Computed values

When a Zr dopant on a Ti site in TiCoPtAl (I-4m2) (substitution level 1/8) is calculated with GGA-PBEsol (remark: doubtful: the average over energy may be far from the value at the Fermi level itself, and can even change the other way), the density of electronic states g(E) within roughly 0.4 eV on either side of the Fermi level is 0.628 states/eV per atom.
When the (001) facet of ferberite (iron tungstate) (7.4 Å thick layer) is calculated with GGA-PBEsol, the density of electronic states g(E) within roughly 0.2 eV on either side of the Fermi level is 0.309 states/eV per atom, the spin polarisation of the electronic states near the Fermi level is -100 % and the maximum spin magnetic moment on a single atom is 3.392 μ_B.
When a Ta dopant on a Zr site (next to 3 C) in Zr<sub>3</sub>AlCN (P-3m1) (substitution level 1/18) is calculated with HSEsol, the density of electronic states g(E) within roughly 0.4 eV on either side of the Fermi level is 0.298 states/eV per atom.
When a neutral Se vacancy (site 5 of 5) in SnGe5SSe5 (Pm) (24-atom cell, from the pure elements) is calculated with MS-B86bl (remark: doubtful: it includes the strain energy of another functional's geometry), the formation energy is 2.12 eV.
We ran r²SCAN on Mn<sub>2</sub>Fe<sub>2</sub>Ni<sub>2</sub>Pd (Imm2) and found that its calculated E<sub>gap</sub> is 0.00 eV.
We ran GGA-PBEsol on the (110) surface of Mg3BN3 (P4/mmm) (4.4 Å film) and found that its E<sub>vac</sub> − E<sub>VBM</sub> is 4.22 eV.
We ran GGA-PBEsol on a neutral F interstitial in SnSi11 (C222) (24-atom cell) and found that its calculated highest occupied to lowest unoccupied eigenvalue gap is 0.000 eV.
When Mo<sub>5</sub>Ir<sub>4</sub>Ni (P4/mmm) is calculated with HISS, the density of electronic states g(E) within roughly 0.2 eV on either side of the Fermi level is 0.383 states/eV per atom.
When TaMoAs<sub>2</sub>(10-10) (P-3m1) (11.5 Å thick layer) is calculated with GGA-PBEsol, the electron work function is 4.61 eV.
We ran r²SCAN on Ba<sub>2</sub>Pt<sub>6</sub>SiAs(11-20) (R-3m) (6.7 Å thick layer) and found that its electron work function is 4.31 eV.
When a neutral F vacancy (site 3 of 4) in InNH5OF4 (P-1) (24-atom cell, from the pure elements) is calculated with SevenNet-0 (machine-learned potential), the formation energy is 3.39 eV.
We ran DFT-LDA on Hf<sub>3</sub>N (R-3c) and found that its density of electronic states g(E) within roughly 0.4 eV on either side of the Fermi level is 0.677 states/eV per atom.